Relaxed structures from a DFT study of In on Al's site near the interface of amorphous Al2O3 on bixbyite In2O3(001)

They can include metastable forms and reference structures, such as a clean host or a free molecule. Learned potentials proposed many of the starting structures, and made any amorphous part.

A periodic cell (Al43In49O138), relaxed in r2SCAN:
230
Lattice="10.1571 0 0 0 10.1571 0 0 0 26.5713" pbc="T T T"
O 9.575 3.142 -0.002
O 6.54 3.929 0.17
O 1.973 4.504 0.198
O 3.857 9.347 0.345
In 2.623 7.676 0.944
In 0.098 4.897 1.033
In 7.605 7.666 1.143
In 0.199 9.751 1.088
In 7.879 2.621 1.174
In 2.694 2.762 1.2
In 5.296 5.358 1.17
In 5.243 0.474 1.288
O 9.305 1.177 2.107
O 1.17 6.381 2.132
O 6.31 9.021 2.121
O 4.19 3.97 2.216
O 3.987 6.724 2.288
O 1.71 9.098 2.421
O 3.632 1.29 2.539
O 8.755 4.101 2.481
O 6.75 6.26 2.484
O 9.062 8.592 2.463
O 6.48 1.663 2.642
O 1.36 3.591 2.639
In 7.823 0.069 3.339
In 2.644 5.199 3.306
In 5.496 7.702 3.649
In 9.975 2.652 3.689
In 0.479 7.716 3.662
In 4.905 2.643 3.761
In 2.643 0.124 3.994
In 7.783 5.197 4.043
O 3.996 8.695 4.735
O 1.345 1.692 4.831
O 6.434 3.656 4.815
O 9.091 6.786 4.796
O 6.772 9.157 4.841
O 8.735 1.251 4.868
O 3.651 4.12 4.894
O 1.73 6.332 4.873
O 6.315 6.418 5.215
O 1.237 9.095 5.212
O 4.081 1.315 5.271
O 9.206 4.018 5.256
In 0.15 0.494 6.234
In 2.681 2.702 6.23
In 7.771 2.692 6.232
In 5.214 4.893 6.233
In 0.148 5.578 6.23
In 2.67 7.771 6.217
In 7.746 7.77 6.208
In 5.226 9.959 6.198
O 6.325 1.368 7.173
O 1.271 4.055 7.206
O 4.105 6.448 7.19
O 9.169 9.124 7.166
O 8.73 6.371 7.546
O 3.635 9.221 7.532
O 1.712 1.294 7.58
O 9.115 1.738 7.644
O 6.801 4.141 7.55
O 1.332 6.823 7.643
O 6.408 8.759 7.61
O 4.023 3.673 7.663
In 7.741 0.184 8.406
In 2.689 5.263 8.439
In 0.495 2.727 8.772
In 5.577 2.735 8.78
In 4.86 7.828 8.753
In 9.953 7.814 8.758
In 2.692 0.213 9.108
In 7.761 5.285 9.093
O 6.425 6.881 9.835
O 6.796 1.33 9.936
O 4.011 1.799 9.94
O 9.119 3.713 9.861
O 1.332 8.813 9.858
O 8.728 9.251 9.927
O 1.715 4.166 9.986
O 3.635 6.432 9.956
O 6.361 4.117 10.303
O 9.188 6.479 10.321
O 4.107 9.218 10.311
O 1.262 1.414 10.357
In 5.191 0.623 11.348
In 7.797 2.771 11.28
In 0.147 4.938 11.3
In 5.257 5.68 11.283
In 7.741 7.844 11.29
In 2.681 7.894 11.282
In 0.119 10.05 11.301
In 2.675 2.743 11.372
O 4.128 4.132 12.184
O 6.308 9.226 12.215
O 1.242 6.512 12.279
O 9.195 1.443 12.359
O 6.423 1.91 12.629
O 8.772 4.191 12.646
O 6.79 6.425 12.613
O 9.1 8.829 12.642
O 1.689 9.266 12.636
O 4.041 6.987 12.673
O 1.371 3.737 12.78
O 3.631 1.425 12.873
In 7.699 0.23 13.444
In 2.73 5.392 13.37
In 0.409 7.781 13.802
In 9.984 2.82 13.939
In 4.954 2.928 13.864
In 5.526 7.924 13.868
In 7.879 5.37 14.173
In 2.523 0.161 14.267
O 3.919 4.539 14.843
O 8.955 7.017 14.862
O 6.982 9.101 14.897
O 4.173 9.205 14.961
O 1.036 1.491 15.078
O 6.682 3.792 15.055
O 8.656 1.261 15.168
O 5.802 1.466 15.193
O 2.006 6.359 15.162
O 6.404 6.603 15.348
O 9.271 4.146 15.436
O 1.1 8.999 15.404
Al 7.28 2.235 15.757
Al 7.842 7.978 15.923
Al 4.764 0.348 16.007
Al 10.063 0.231 16.052
O 3.285 1.254 16.305
Al 2.956 4.945 16.289
O 1.514 3.937 16.487
In 5.868 5.114 16.62
Al 1.679 7.391 16.593
Al 1.825 2.151 16.748
O 9.068 9.084 16.812
Al 10.066 4.847 16.852
O 4.308 3.911 17.186
O 0.192 6.571 17.213
O 5.674 10.138 17.443
O 0.54 1.12 17.513
O 7.364 2.194 17.532
O 3.031 6.296 17.488
O 7.815 5.064 17.599
O 7.1 7.693 17.57
O 1.453 8.624 17.927
Al 9.846 8.242 18.223
Al 5.848 8.641 18.347
Al 8.051 3.536 18.497
O 9.821 3.963 18.503
O 2.285 2.705 18.592
Al 6.542 0.978 18.678
Al 4 3.09 18.666
O 5.625 6.067 18.709
Al 7.487 6.402 18.751
O 4.221 8.268 18.86
Al 3.842 6.439 19.158
Al 2.584 8.752 19.23
Al 0.759 0.769 19.252
O 4.929 1.721 19.406
O 9.008 7.192 19.396
Al 1.063 3.574 19.557
O 6.702 3.729 19.609
O 6.766 9.504 19.573
O 9.721 9.632 19.572
O 2.421 0.242 19.799
O 4.075 4.432 19.809
O 7.72 1.483 20.04
O 2.236 7.222 20.036
O 0.276 2.155 20.285
Al 5.762 5.145 20.37
O 7.304 5.978 20.606
Al 8.222 9.902 20.611
O 1.776 4.678 20.737
Al 3.931 0.926 20.786
Al 6.484 2.535 20.939
O 4.536 6.457 20.995
Al 8.621 6.964 21.108
Al 1.534 6.321 21.369
O 3.095 2.334 21.594
Al 3.606 4.094 21.556
Al 9.309 2.265 21.671
O 5.564 1.204 21.777
O 5.49 3.977 21.821
O 7.865 8.422 21.795
O 3.755 9.459 21.778
O 9.968 6.161 21.933
O 9.098 0.541 22.07
O 7.788 3.04 22.069
Al 4.048 7.683 22.13
O 0.215 3.349 22.638
O 2.397 7.231 22.677
O 1.451 0.875 22.986
Al 1.893 2.731 22.982
O 2.866 4.364 23.145
Al 6.833 3.99 23.249
Al 2.907 10.078 23.193
Al 9.936 4.954 23.347
Al 6.927 8.299 23.337
Al 10.113 0.009 23.41
Al 5.671 1.086 23.515
O 5.223 7.712 23.474
O 0.125 8.495 23.911
O 6.863 9.978 24.028
O 4.053 0.859 24.142
O 8.391 4.649 24.093
O 6.125 5.378 24.056
O 6.135 2.623 24.23
O 7.967 7.35 24.372
Al 1.763 7.554 24.433
O 0.875 5.801 24.462
O 2.533 9.19 24.61
O 1.701 2.943 24.744
O 9.45 0.971 24.805
Al 4.854 6.3 24.864
Al 2.449 4.734 25.034
Al 7.492 5.799 25.202
O 3.145 6.665 25.278
Al 7.893 0.289 25.423
Al 9.465 7.726 25.377
Al 0.442 2.123 25.63
O 4.261 4.53 25.566
Al 5.309 3.113 25.727
Al 3.185 0.337 25.759
O 6.065 6.677 26.228
O 0.888 7.984 26.292
O 8.603 9.075 26.309
O 6.895 1.129 26.535
O 4.196 1.876 26.462
O 8.8 6.285 26.484
O 1.558 1.01 26.56

A periodic cell (Al43In49O138, charge -1, net moment 1 μB), relaxed in r2SCAN:
230
Lattice="10.1571 0 0 0 10.1571 0 0 0 26.5713" pbc="T T T"
O 9.592 3.132 0.001
O 6.585 3.986 0.132
O 1.961 4.497 0.183
O 3.871 9.362 0.333
In 2.632 7.689 0.927
In 0.103 4.901 1.034
In 7.591 7.681 1.139
In 0.198 9.763 1.077
In 7.885 2.638 1.158
In 2.715 2.779 1.177
In 5.301 5.367 1.183
In 5.254 0.503 1.267
O 9.311 1.189 2.102
O 1.172 6.393 2.126
O 6.304 9.047 2.116
O 4.193 3.985 2.214
O 3.981 6.74 2.288
O 1.71 9.11 2.4
O 3.635 1.308 2.52
O 8.75 4.116 2.474
O 6.745 6.281 2.491
O 9.054 8.609 2.455
O 6.482 1.696 2.629
O 1.368 3.603 2.626
In 7.818 0.092 3.325
In 2.635 5.22 3.299
In 0.469 7.734 3.644
In 5.478 7.731 3.638
In 9.968 2.677 3.671
In 4.902 2.661 3.752
In 2.627 0.152 3.969
In 7.776 5.223 4.034
O 3.976 8.727 4.724
O 1.332 1.719 4.816
O 6.419 3.693 4.804
O 9.076 6.816 4.788
O 6.754 9.193 4.83
O 8.717 1.284 4.856
O 3.639 4.15 4.886
O 1.715 6.356 4.87
O 9.198 4.047 5.247
O 6.297 6.452 5.211
O 1.215 9.125 5.19
O 4.058 1.349 5.257
In 0.129 0.525 6.21
In 2.659 2.738 6.209
In 7.753 2.73 6.21
In 5.192 4.933 6.216
In 0.128 5.616 6.218
In 2.643 7.808 6.198
In 7.724 7.805 6.188
In 5.2 9.991 6.173
O 6.291 1.412 7.149
O 9.145 9.162 7.146
O 1.252 4.099 7.202
O 4.078 6.485 7.187
O 6.774 4.178 7.542
O 8.709 6.411 7.542
O 3.602 9.264 7.52
O 1.679 1.341 7.566
O 9.087 1.779 7.629
O 1.312 6.867 7.644
O 6.38 8.796 7.596
O 3.99 3.715 7.655
In 7.704 0.233 8.359
In 2.666 5.306 8.428
In 0.459 2.784 8.739
In 4.822 7.867 8.722
In 9.924 7.86 8.736
In 5.544 2.776 8.75
In 2.655 0.263 9.082
In 7.723 5.332 9.074
O 9.082 3.769 9.84
O 6.373 6.915 9.816
O 6.763 1.374 9.913
O 3.967 1.86 9.942
O 1.286 8.873 9.86
O 8.679 9.31 9.886
O 1.688 4.228 9.998
O 3.606 6.469 9.975
O 1.223 1.494 10.341
O 6.307 4.163 10.299
O 9.149 6.552 10.332
O 4.067 9.26 10.291
In 0.04 0.005 11.225
In 7.647 7.924 11.225
In 5.15 0.665 11.299
In 7.749 2.828 11.252
In 0.108 4.993 11.271
In 5.219 5.713 11.285
In 2.657 7.95 11.263
In 2.638 2.809 11.369
O 6.221 9.275 12.221
O 4.103 4.187 12.286
O 1.223 6.553 12.297
O 9.138 1.518 12.371
O 6.359 1.947 12.581
O 8.738 4.255 12.607
O 6.759 6.494 12.596
O 8.961 8.968 12.555
O 1.627 9.358 12.596
O 3.971 7.01 12.712
O 1.346 3.808 12.806
O 3.562 1.477 12.873
In 2.692 5.431 13.406
In 7.585 0.334 13.457
In 0.263 7.935 13.545
In 4.905 2.896 13.866
In 9.925 2.87 13.916
In 5.486 7.962 13.855
In 7.844 5.394 14.149
In 2.463 0.244 14.267
O 6.628 3.756 14.931
O 9.032 7.076 14.851
O 6.986 9.091 14.866
O 4.108 9.217 14.932
O 3.755 4.544 15.034
O 5.777 1.377 15.142
O 0.959 1.595 15.123
O 8.558 1.305 15.211
O 6.37 6.548 15.288
O 0.847 9.143 15.253
O 9.245 4.223 15.364
O 1.899 6.536 15.355
Al 7.13 2.257 15.846
Al 7.857 8 15.874
Al 4.716 0.319 16.026
Al 9.931 0.351 16.078
O 3.219 1.236 16.225
Al 2.643 5.204 16.275
Al 0.937 7.673 16.315
In 5.536 5.046 16.404
O 1.394 4.017 16.574
Al 1.813 2.192 16.769
Al 9.848 4.79 16.923
O 9.094 9.029 16.871
O 5.133 3.266 17.235
O 10.063 6.548 17.296
O 7.069 7.634 17.437
O 7.838 4.889 17.488
O 3.685 5.763 17.548
O 5.615 10.054 17.469
O 0.549 1.1 17.553
O 7.491 2.033 17.588
O 1.333 8.487 17.876
Al 9.71 8.146 18.403
Al 5.856 8.522 18.369
O 2.429 2.738 18.507
Al 8.052 3.428 18.542
Al 7.533 6.301 18.457
Al 4.189 3.045 18.63
O 9.816 3.887 18.563
Al 6.555 0.886 18.696
O 4.222 8.086 18.794
Al 2.578 8.581 19.103
O 5.968 6.25 19.199
Al 0.764 0.624 19.271
Al 4.015 6.264 19.279
O 5.011 1.658 19.487
Al 1.137 3.474 19.532
O 8.756 6.995 19.535
O 6.805 9.408 19.54
O 9.704 9.489 19.637
O 2.447 0.087 19.704
O 6.907 3.786 19.783
O 4.248 4.398 19.774
O 2.253 7.067 19.948
O 7.732 1.389 20.077
O 0.35 2.043 20.27
Al 5.946 5.133 20.646
O 1.865 4.59 20.69
Al 8.187 9.813 20.686
Al 3.974 0.849 20.8
Al 6.509 2.448 20.993
O 4.466 6.306 21.16
Al 8.503 6.776 21.314
Al 1.584 6.234 21.357
Al 3.647 4.05 21.517
O 3.111 2.269 21.553
Al 9.338 2.188 21.66
O 7.292 5.62 21.718
O 5.597 1.085 21.806
O 7.806 8.354 21.818
O 3.753 9.399 21.782
O 5.465 3.82 21.858
O 10.034 6.099 21.922
O 9.144 0.454 22.068
O 7.815 2.885 22.141
Al 4.031 7.637 22.205
O 0.241 3.313 22.587
O 2.364 7.219 22.666
O 1.471 0.85 22.975
Al 1.916 2.706 22.954
Al 6.939 4.132 23.125
O 2.874 4.328 23.105
Al 2.932 10.064 23.193
Al 9.971 4.907 23.35
Al 6.915 8.247 23.393
Al 10.148 10.127 23.428
Al 5.716 1.101 23.546
O 5.212 7.676 23.531
O 0.114 8.453 23.917
O 4.076 0.843 24.139
O 8.45 4.625 24.139
O 6.876 9.944 24.055
O 6.185 2.643 24.209
O 6.126 5.31 24.167
O 7.96 7.299 24.418
Al 1.753 7.54 24.438
O 0.904 5.767 24.46
O 2.525 9.186 24.605
O 1.7 2.936 24.716
O 9.48 0.951 24.804
Al 4.866 6.29 24.904
Al 2.448 4.723 25.023
Al 7.503 5.716 25.268
O 3.149 6.673 25.277
Al 7.916 0.285 25.422
Al 9.457 7.696 25.393
Al 0.455 2.123 25.623
O 4.235 4.536 25.591
Al 3.203 0.35 25.747
Al 5.35 3.167 25.665
O 6.059 6.701 26.271
O 0.892 7.964 26.281
O 8.618 9.068 26.309
O 4.236 1.905 26.439
O 1.58 1.016 26.547
O 6.933 1.127 26.544
O 8.809 6.271 26.522

A periodic cell (Al43In49O138), relaxed in HSE06:
230
Lattice="10.1571 0 0 0 10.1571 0 0 0 26.5713" pbc="T T T"
O 6.938 1.102 0.002
O 9.58 3.126 0.024
O 6.515 3.92 0.224
O 1.949 4.473 0.189
O 3.856 9.378 0.364
In 2.637 7.697 0.934
In 0.101 4.892 1.036
In 7.594 7.686 1.147
In 0.199 9.767 1.094
In 7.878 2.622 1.173
In 2.715 2.778 1.192
In 5.308 5.364 1.204
In 5.254 0.503 1.275
O 9.307 1.184 2.131
O 1.169 6.38 2.14
O 6.303 9.041 2.132
O 4.176 3.999 2.242
O 3.979 6.741 2.3
O 1.7 9.11 2.428
O 3.637 1.31 2.544
O 8.752 4.106 2.492
O 6.748 6.289 2.509
O 9.051 8.612 2.478
O 1.37 3.595 2.648
O 6.473 1.677 2.657
In 7.815 0.09 3.334
In 2.628 5.216 3.303
In 0.47 7.729 3.646
In 5.482 7.732 3.642
In 9.968 2.672 3.678
In 4.897 2.662 3.757
In 2.63 0.15 3.98
In 7.777 5.22 4.039
O 3.986 8.725 4.74
O 1.33 1.714 4.835
O 6.415 3.694 4.815
O 9.08 6.809 4.802
O 6.758 9.189 4.844
O 8.721 1.284 4.868
O 3.637 4.147 4.905
O 1.713 6.357 4.878
O 6.297 6.45 5.221
O 1.225 9.123 5.205
O 4.061 1.347 5.272
O 9.191 4.048 5.261
In 0.13 0.524 6.212
In 2.662 2.735 6.215
In 7.753 2.727 6.211
In 5.191 4.929 6.219
In 0.128 5.614 6.22
In 2.644 7.804 6.201
In 7.725 7.802 6.191
In 5.204 9.988 6.177
O 9.145 9.162 7.148
O 6.301 1.407 7.152
O 1.254 4.098 7.209
O 4.073 6.479 7.193
O 6.772 4.174 7.546
O 8.708 6.413 7.547
O 3.606 9.255 7.527
O 1.681 1.341 7.575
O 9.092 1.776 7.63
O 1.308 6.861 7.644
O 6.378 8.798 7.599
O 3.994 3.716 7.663
In 7.708 0.233 8.358
In 2.664 5.304 8.427
In 0.46 2.782 8.741
In 4.822 7.864 8.722
In 9.923 7.858 8.735
In 5.549 2.776 8.751
In 2.654 0.257 9.085
In 7.725 5.33 9.075
O 9.084 3.767 9.839
O 6.372 6.913 9.811
O 6.764 1.382 9.9
O 3.97 1.851 9.938
O 1.287 8.87 9.856
O 8.684 9.306 9.877
O 1.685 4.225 9.991
O 3.607 6.473 9.967
O 1.223 1.489 10.336
O 6.312 4.167 10.292
O 9.151 6.544 10.321
O 4.059 9.26 10.288
In 0.043 0.001 11.225
In 7.65 7.92 11.223
In 5.155 0.663 11.292
In 7.747 2.831 11.253
In 0.106 4.989 11.274
In 5.219 5.714 11.283
In 2.658 7.949 11.264
In 2.639 2.808 11.364
O 6.231 9.277 12.204
O 4.098 4.189 12.274
O 1.224 6.553 12.296
O 9.132 1.515 12.358
O 8.974 8.961 12.533
O 6.357 1.937 12.563
O 8.735 4.255 12.598
O 6.756 6.492 12.577
O 1.629 9.354 12.587
O 3.972 7.005 12.699
O 1.339 3.809 12.783
O 3.56 1.484 12.856
In 2.692 5.429 13.402
In 7.588 0.331 13.452
In 0.264 7.936 13.544
In 5.49 7.956 13.85
In 4.906 2.888 13.855
In 9.924 2.87 13.913
In 7.833 5.388 14.148
In 2.467 0.242 14.26
O 9.019 7.068 14.814
O 6.998 9.074 14.838
O 6.616 3.75 14.915
O 4.122 9.232 14.899
O 3.741 4.534 15.015
O 5.779 1.378 15.127
O 0.952 1.583 15.097
O 8.553 1.303 15.198
O 0.857 9.13 15.238
O 9.237 4.219 15.347
O 1.899 6.528 15.348
O 6.35 6.527 15.268
Al 7.125 2.258 15.846
Al 7.873 8 15.863
Al 4.717 0.325 16.015
Al 9.938 0.349 16.065
O 3.213 1.236 16.184
Al 2.64 5.193 16.27
Al 0.942 7.668 16.315
In 5.522 5.039 16.398
O 1.388 4.008 16.553
Al 1.816 2.189 16.761
O 9.106 9.023 16.846
Al 9.839 4.784 16.911
O 5.131 3.264 17.229
O 10.049 6.546 17.27
O 7.07 7.635 17.418
O 0.563 1.09 17.536
O 7.837 4.888 17.48
O 3.692 5.749 17.535
O 5.611 10.063 17.459
O 7.49 2.036 17.586
O 1.332 8.471 17.877
Al 7.537 6.304 18.445
Al 9.708 8.148 18.392
Al 5.859 8.528 18.356
O 2.432 2.742 18.491
Al 8.049 3.432 18.54
O 9.815 3.884 18.548
Al 4.193 3.052 18.631
Al 6.548 0.894 18.699
O 4.226 8.083 18.772
Al 2.584 8.576 19.101
O 5.975 6.248 19.189
Al 0.768 0.622 19.261
Al 4.024 6.266 19.274
O 5.006 1.66 19.489
Al 1.137 3.472 19.521
O 8.758 6.999 19.523
O 6.81 9.416 19.523
O 9.7 9.495 19.617
O 2.446 0.079 19.7
O 6.911 3.787 19.787
O 4.252 4.402 19.776
O 2.274 7.064 19.947
O 7.727 1.392 20.085
O 0.345 2.043 20.255
Al 5.951 5.14 20.646
O 1.866 4.588 20.678
Al 8.192 9.817 20.676
Al 3.974 0.855 20.808
Al 6.508 2.457 21.001
O 4.478 6.317 21.152
Al 8.51 6.78 21.304
Al 1.603 6.23 21.354
Al 3.647 4.047 21.515
O 3.106 2.27 21.555
Al 9.332 2.188 21.65
O 7.3 5.625 21.715
O 5.588 1.101 21.815
O 7.81 8.359 21.81
O 3.755 9.408 21.794
O 5.467 3.832 21.863
O 10.048 6.113 21.915
O 9.158 0.454 22.063
O 7.812 2.884 22.153
Al 4.041 7.642 22.203
O 0.234 3.32 22.573
O 2.379 7.217 22.669
Al 1.904 2.712 22.949
O 1.477 0.857 22.992
Al 6.947 4.141 23.13
O 2.86 4.328 23.097
Al 2.941 10.076 23.206
Al 9.989 4.919 23.338
Al 6.915 8.268 23.383
Al 10.153 10.137 23.434
O 5.221 7.674 23.532
Al 5.715 1.119 23.552
O 0.135 8.466 23.94
O 8.465 4.661 24.132
O 6.874 9.959 24.058
O 4.08 0.851 24.159
O 6.185 2.653 24.232
O 6.143 5.318 24.187
O 7.971 7.352 24.426
Al 1.772 7.543 24.432
O 0.918 5.778 24.463
O 2.537 9.192 24.616
O 1.677 2.948 24.712
O 9.477 0.951 24.814
Al 4.867 6.284 24.917
Al 2.437 4.715 25.025
Al 7.529 5.779 25.231
O 3.155 6.69 25.312
Al 7.913 0.284 25.429
Al 9.475 7.728 25.411
Al 0.447 2.129 25.631
O 4.225 4.541 25.579
Al 5.33 3.166 25.679
Al 3.197 0.355 25.76
O 6.072 6.685 26.289
O 0.893 7.996 26.324
O 8.623 9.08 26.337
O 4.22 1.905 26.461
O 8.815 6.288 26.524
O 1.569 1.028 26.567

A periodic cell (Al43In49O138), relaxed in HSE06:
230
Lattice="10.1571 0 0 0 10.1571 0 0 0 26.5713" pbc="T T T"
O 1.556 1.072 0.01
O 9.558 3.167 0.008
O 6.494 3.956 0.197
O 1.93 4.475 0.196
O 3.853 9.418 0.358
In 2.646 7.716 0.932
In 0.087 4.919 1.04
In 0.199 9.786 1.095
In 7.865 2.65 1.161
In 2.706 2.788 1.208
In 5.312 5.387 1.222
In 7.595 7.709 1.157
In 5.258 0.522 1.27
O 9.302 1.202 2.117
O 1.18 6.393 2.133
O 6.303 9.057 2.138
O 4.183 4.006 2.241
O 3.987 6.754 2.31
O 1.708 9.12 2.422
O 3.646 1.318 2.548
O 8.755 4.113 2.487
O 6.764 6.296 2.515
O 9.062 8.623 2.48
O 6.483 1.688 2.647
O 1.374 3.605 2.662
In 7.82 0.096 3.335
In 2.644 5.217 3.308
In 0.485 7.729 3.648
In 9.984 2.659 3.679
In 5.508 7.727 3.657
In 4.909 2.66 3.761
In 2.659 0.135 3.984
In 7.795 5.208 4.048
O 4.011 8.71 4.747
O 1.355 1.693 4.834
O 6.443 3.668 4.821
O 9.11 6.789 4.798
O 6.788 9.168 4.85
O 8.75 1.26 4.867
O 3.66 4.128 4.909
O 1.735 6.343 4.875
O 6.327 6.427 5.228
O 1.259 9.099 5.207
O 4.098 1.322 5.274
O 9.216 4.023 5.257
In 0.165 0.494 6.215
In 2.696 2.701 6.222
In 7.788 2.692 6.219
In 5.229 4.894 6.229
In 0.166 5.577 6.218
In 2.683 7.773 6.207
In 7.763 7.771 6.199
In 5.24 9.963 6.193
O 6.35 1.364 7.167
O 1.288 4.054 7.21
O 4.112 6.441 7.19
O 9.193 9.12 7.158
O 6.815 4.13 7.549
O 8.753 6.369 7.542
O 3.658 9.207 7.535
O 1.732 1.288 7.58
O 9.136 1.73 7.631
O 1.355 6.816 7.639
O 6.425 8.761 7.608
O 4.041 3.669 7.668
In 7.769 0.175 8.38
In 2.707 5.253 8.428
In 4.881 7.807 8.733
In 9.978 7.803 8.737
In 0.519 2.712 8.755
In 5.599 2.722 8.762
In 2.71 0.192 9.095
In 7.793 5.26 9.076
O 9.149 3.693 9.849
O 6.444 6.844 9.801
O 6.825 1.314 9.913
O 4.041 1.77 9.935
O 1.357 8.788 9.868
O 8.758 9.237 9.904
O 1.744 4.146 9.987
O 3.661 6.407 9.957
O 1.288 1.395 10.348
O 6.391 4.086 10.298
O 9.232 6.455 10.303
O 4.116 9.186 10.302
In 7.769 7.815 11.236
In 5.228 0.575 11.297
In 7.826 2.742 11.257
In 0.192 4.919 11.283
In 5.282 5.644 11.261
In 2.708 7.861 11.282
In 0.153 10.028 11.276
In 2.702 2.719 11.359
O 4.157 4.101 12.204
O 6.34 9.183 12.171
O 1.279 6.477 12.322
O 9.229 1.415 12.355
O 6.839 6.391 12.541
O 6.457 1.827 12.594
O 8.835 4.147 12.603
O 9.13 8.805 12.597
O 1.711 9.239 12.647
O 4.061 6.938 12.673
O 1.422 3.706 12.793
O 3.64 1.382 12.855
In 7.746 0.184 13.391
In 2.767 5.354 13.408
In 4.978 2.823 13.797
In 0.429 7.794 13.775
In 5.552 7.905 13.817
In 10.026 2.772 13.929
In 7.964 5.352 14.085
In 2.543 0.128 14.284
O 8.994 7.006 14.822
O 7.007 9.073 14.832
O 6.786 3.646 14.882
O 4.001 4.508 14.88
O 4.196 9.163 14.932
O 1.03 1.423 15.095
O 8.665 1.176 15.184
O 5.755 1.419 15.226
O 6.438 6.511 15.205
O 2.052 6.267 15.257
O 9.341 4.16 15.364
O 1.119 8.923 15.435
Al 7.271 2.114 15.748
Al 7.87 7.97 15.856
Al 4.754 0.265 16.045
Al 10.081 0.154 16.09
O 3.269 1.173 16.304
Al 2.973 4.935 16.335
In 5.827 4.911 16.256
O 1.558 3.869 16.469
Al 1.65 7.331 16.661
Al 1.843 2.087 16.788
Al 10.14 4.769 16.803
O 9.071 8.999 16.846
O 4.349 3.928 17.211
O 0.138 6.494 17.266
O 7 7.66 17.397
O 0.547 1.058 17.543
O 7.29 2.154 17.53
O 7.625 4.942 17.454
O 5.608 10.028 17.503
O 3.028 6.248 17.585
O 1.385 8.537 18.001
Al 9.776 8.136 18.308
O 9.77 3.932 18.431
Al 7.445 6.355 18.449
Al 5.819 8.494 18.446
Al 7.994 3.505 18.473
O 2.299 2.725 18.587
Al 6.49 0.905 18.695
Al 4.006 3.146 18.702
O 4.16 8.215 18.936
O 5.868 6.41 19.198
Al 0.695 0.695 19.29
Al 3.799 6.4 19.31
Al 2.537 8.719 19.296
O 4.936 1.777 19.42
Al 1.025 3.552 19.536
O 8.745 6.999 19.464
O 6.766 9.45 19.569
O 9.668 9.52 19.602
O 6.831 3.887 19.719
O 2.377 0.229 19.808
O 4.131 4.543 19.759
O 7.659 1.463 20.023
O 2.196 7.214 20.127
O 0.215 2.133 20.251
Al 5.862 5.252 20.621
O 1.76 4.686 20.669
Al 8.171 9.86 20.652
Al 3.904 0.958 20.812
Al 6.455 2.55 20.942
O 4.378 6.347 21.205
Al 8.479 6.827 21.265
Al 3.588 4.181 21.526
Al 1.541 6.289 21.466
O 3.061 2.393 21.55
Al 9.274 2.257 21.68
O 7.238 5.699 21.672
O 5.526 1.195 21.766
O 5.407 3.914 21.817
O 7.802 8.401 21.801
O 3.71 9.469 21.802
O 9.98 6.168 21.967
O 9.102 0.519 22.055
O 7.748 2.968 22.104
Al 3.982 7.706 22.236
O 0.178 3.373 22.603
O 2.342 7.281 22.767
Al 1.859 2.776 22.936
O 1.438 0.908 22.96
Al 6.883 4.211 23.104
O 2.764 4.436 23.086
Al 2.895 10.127 23.218
Al 10.114 0.029 23.419
Al 9.932 4.972 23.377
Al 6.888 8.312 23.368
Al 5.683 1.175 23.512
O 5.184 7.743 23.541
O 0.095 8.523 23.949
O 6.853 10.019 24.023
O 4.058 0.9 24.142
O 8.397 4.702 24.128
O 6.135 2.716 24.192
O 6.092 5.389 24.164
O 7.928 7.398 24.43
O 0.872 5.816 24.507
Al 1.735 7.616 24.506
O 2.489 9.273 24.644
O 1.668 2.972 24.703
O 9.455 0.998 24.806
Al 4.824 6.336 24.933
Al 2.39 4.741 25.036
Al 7.476 5.823 25.233
Al 7.889 0.321 25.413
O 3.129 6.768 25.388
Al 9.433 7.768 25.408
O 4.183 4.581 25.538
Al 0.435 2.162 25.634
Al 5.295 3.209 25.658
Al 3.192 0.409 25.768
O 6.043 6.711 26.297
O 0.866 8.026 26.32
O 8.595 9.123 26.337
O 6.912 1.146 26.549
O 4.205 1.942 26.455
O 8.785 6.323 26.519
